Computed values

| compound | space group | system | method | remark | result |
|---|---|---|---|---|---|
| tetragonal YHf2Rh3 | P4/mmm | - | r²SCAN | - | density of states within about 0.2 eV of the Fermi level 0.730 states/eV per atom; Drude plasma energy (mean over directions) 4.483 eV; Drude plasma energy (in the basal plane) 4.791 eV; Drude plasma energy (along c) 3.792 eV; resistivity times mean free path, ρλ (mean over directions) 11.66 10⁻¹⁶ Ω m²; resistivity times mean free path, ρλ (in the basal plane) 10.57 10⁻¹⁶ Ω m² |
| orthorhombic AuSnSb2 | Cmmm | at a pressure of 1 GPa | HSE06 | - | density of states within about 0.2 eV of the Fermi level 0.407 states/eV per atom; mean Fermi velocity 9.977 10⁵ m/s |
| trigonal TaCo2P2 | P-3m1 | in the unit cell of ZrCo2P2 | GGA-PBEsol | - | density of states within about 0.2 eV of the Fermi level 0.568 states/eV per atom; Drude plasma energy (mean over directions) 3.926 eV; Drude plasma energy (in the basal plane) 3.688 eV; Drude plasma energy (along c) 4.364 eV; resistivity times mean free path, ρλ (mean over directions) 13.21 10⁻¹⁶ Ω m²; resistivity times mean free path, ρλ (in the basal plane) 14.38 10⁻¹⁶ Ω m² |
| tetragonal SrScAg2 | P4/mmm | - | PBEsol+SOC | doubtful: the average over energy may be far from the value at the Fermi level itself, and can even change the other way | density of states within about 0.2 eV of the Fermi level 0.830 states/eV per atom |